{"formula": "WMoSSe3", "sg": "Pmc21", "case": "sheet, 2 layers", "xc": "rVV10", "theoretical Eg (direct) [eV]": 1.233}
{"formula": "AuSb2F12", "sg": "#2", "case": "neutral F-site vacancy (V_F) (site 6 of 6), calculated in a cell of 30 atoms", "xc": "rVV10", "remark": "doubtful: the average over energy may be far from the value at the Fermi level itself, and can even change the other way", "density of states within about 0.4 eV of the Fermi energy [states/eV per atom]": 0.197}
{"formula": "ScIn2LaO6", "sg": "#1", "xc": "PBEsol", "formation energy from the elements [eV per atom]": -2.6}
{"formula": "ZnPtSr", "case": "(10-10) slab, ~12 Å thick, indexed on the ordered crystal's axes, outermost Sr replaced by Ba", "xc": "r²SCAN", "electron work function [eV]": 1.8}